r2SCAN+U shifted to the HSE06 gap gives BiCoSeO<sub>6</sub> (space group P-31c) a refractive index for 589 nm light polarised normal to the c axis of 2.43 and a c-axis refractive index at 589 nm of 2.38.
r2SCAN+rVV10 predicts that RbTl2PaTe4 (space group P2/m) has a mean atoms-in-molecules (AIM) basin volume for Rb of 27.4 Å3, a mean atoms-in-molecules (AIM) basin volume for Tl of 34.5 Å3, a mean atoms-in-molecules (AIM) basin volume for Pa of 23.1 Å3 and a mean atoms-in-molecules (AIM) basin volume for Te of 46.0 Å3.
r2SCAN+rVV10 predicts that MnGeAsO (space group P4/nmm) has a L* value of 64, a redness (a*) of 0.00, a colour coordinate b* of -2 and a C*<sub>ab</sub> of 2.
r2SCAN+rVV10 predicts that C<sub>14</sub>H<sub>22</sub>I<sub>2</sub>N<sub>2</sub>O<sub>4</sub>PtS<sub>2</sub> (space group P-1) has a distance between the nearest hydrogen and oxygen atoms of 1.01 Å, a distance between the nearest hydrogen and carbon atoms of 1.08 Å, a distance between the nearest carbon and oxygen atoms of 1.33 Å, a distance between the nearest nitrogen and carbon atoms of 1.34 Å, a distance between the nearest oxygen and sulfur atoms of 1.52 Å and a distance between the nearest nitrogen and platinum atoms of 2.02 Å.
r²SCAN gives HfNbB<sub>4</sub> (space group Immm) an interband contribution to ε<sub>2</sub> at 0.5 eV of 53, an interband contribution to ε<sub>2</sub> at 0.75 eV of 35, an interband contribution to ε<sub>2</sub> at 1 eV of 31, an interband contribution to ε<sub>2</sub> at 1.25 eV of 23, an interband contribution to ε<sub>2</sub> at 1.5 eV of 20 and an interband contribution to ε<sub>2</sub> at 2 eV of 14.
r²SCAN gives Co<sub>6</sub>RhPt (space group P-6m2) a density of states at the Fermi level with spin-orbit coupling of 0.78 per eV per atom and a cohesive energy E<sub>c</sub> including the spin-orbit interaction of 4.82 eV atom⁻¹.
r²SCAN gives Sr<sub>2</sub>RhAg (space group Amm2) (remark: metallic, and in good metals electrons carry most of the heat) a ratio of bulk to shear moduli (K/G) of 2.01, a longitudinal speed of sound of 3.31 km/s, a shear sound velocity of 1.81 km/s, a mean sound velocity v<sub>m</sub> of 2.02 km/s, a Debye temperature of 198 K and a κ<sub>min</sub> of 0.42 W/mK.
r²SCAN predicts that Y3InO (space group C2/c) has a ρλ along the worst axis of 62.9 ×10⁻¹⁶ Ω m².
r2SCAN+U+rVV10 predicts that SrAg<sub>2</sub>MnCl<sub>6</sub> (space group R-3) has a distance between the nearest manganese and chlorine atoms of 2.54 Å, a distance between the nearest silver and chlorine atoms of 2.64 Å and a distance between the nearest strontium and chlorine atoms of 2.88 Å.
r²SCAN predicts that Sr<sub>2</sub>Mg<sub>3</sub>Ga<sub>2</sub> (space group C2/m) has an ε<sub>1</sub> at 633 nm of -9.9 and an imaginary part of the dielectric constant at a wavelength of 633 nm of 13.
r²SCAN gives ErNiAl<sub>4</sub> (space group Cmcm) a cell volume per atom of 16.8 Å³/atom.
r2SCAN+U shifted to the HSE06 gap gives CeOF (space group P4/nmm) a direct absorption onset at α = 1 μm⁻¹ of 3.91 eV, a theoretical excess of the optical onset over the energy gap of 0.03 eV, a direct absorption onset at α = 10 μm⁻¹ of 3.98 eV, a direct-transition absorption coefficient α(589 nm) of 0.00 per μm and a theoretical maximum power conversion efficiency of a 0.5 μm thick solar cell from direct absorption of 0.1 %.
r²SCAN gives beta-PrZnPO (space group R-3m) an ab-plane effective electron mass of 0.52 m_e and an electron mass parallel to the c-axis of 1.8 m_e.
r²SCAN gives Sc<sub>4</sub>AgZnAl<sub>2</sub> (space group R-3m) a single-crystal elastic constant C11 of 166 GPa, a single-crystal elastic constant C12 of 50.2 GPa, a single-crystal elastic constant C13 of 32.6 GPa, a single-crystal elastic constant C33 of 184 GPa, a single-crystal elastic constant C44 of 40.7 GPa and a single-crystal elastic constant C14 of -24.8 GPa.
r²SCAN predicts that Y<sub>2</sub>MgAg<sub>6</sub> (space group C2/m) has a reflectance (λ = 450 nm) of 47 %, a reflectance (λ = 550 nm) of 51 %, a reflectance (λ = 633 nm) of 48 % and a reflectance (λ = 650 nm) of 48 %.
r²SCAN gives V2MoAl (space group P42/mmc) (remark: metallic, and in good metals electrons carry most of the heat) a ratio of bulk to shear moduli (K/G) of 2.89, a longitudinal speed of sound of 6.55 km/s, a shear sound velocity of 3.19 km/s, a mean sound velocity v<sub>m</sub> of 3.58 km/s, a Debye temperature of 440 K and a κ<sub>min</sub> of 1.2 W/mK.